Simulation summary

* tantalum niobium carbide (TaNbC$_{2}$) (space group P$\bar{6}$m2, #187): PBE volume 11.2 Å³ per atom
* bismuth manganese iron oxide (Bi$_{2}$MnFeO$_{6}$) (space group R3, #146): PBE density of states within about 0.2 eV of the Fermi level 0.447 states/eV per atom, largest spin moment on one atom 3.499 μB
* InGaB$_{2}$N$_{4}$ (space group P$\bar{4}$2m, #111): PBE bulk modulus 222 GPa
* Li2NbPO6 (space group R3), on the lattice of Li2NbSbO6: PBE mean distance to the nearest neighbour 1.863 Å, mean distance from the P site to its 6 nearest neighbours 1.773 Å
* indium aluminum phosphide (In$_{2}$AlP$_{3}$) (space group P3m1, #156), +2% equibiaxial strain in (11$\bar{2}$0): GFN1-xTB (tight binding) energy relative to the unstrained cell 7.177 meV/atom, mean in-plane stress, positive in tension 2.334 GPa
* scandium indium nitride (ScInN$_{2}$) (space group Cm, #8): PBE volume 15.3 Å³ per atom
* VSn$_{2}$ intermetallic (space group P6$_{2}$22, #180): WC magnetic moment 0.21 μB per atom
* CsTlClF$_{2}$ (space group Imm2, #44): PBEsol electron effective mass 0.59 electron masses